Q: What does TASK give for interstitial C near the interface of amorphous HfO2 on amorphous InGaZn4O7 (1.1 Å into the amorphous InGaZn4O7 from interface 2, bonded to 3 O at charge +4, bonded to 1 In + 2 O at charge 0) (remark: one site in one model; one charge is only metastable; the glass itself may hold the carrier; includes a wider rearrangement of the stack; the defect moves or rebonds away from this site; not converged with the cell's size; an unsure charge correction; its depth differs with its charge; the same calculation in HSE06 missed its lab check)?
A: The (+4/0) charge transition level above the a-InGaZn₄O₇ VBM is 2.43 eV.

Task: estimate the HSE06 result for carbon substituting for oxygen near the interface of amorphous Al₂O₃ on amorphous InGaZn₄O₇ (depth in a-InGaZn₄O₇ = 6.6 Å, relative to interface 1) (remark: one site in one model; the glass itself may hold the carrier; includes a wider rearrangement of the stack; an unsure charge correction; this method missed its lab check).
Answer: (+4/+2) charge transition level above the a-InGaZn₄O₇ VBM 2.20 eV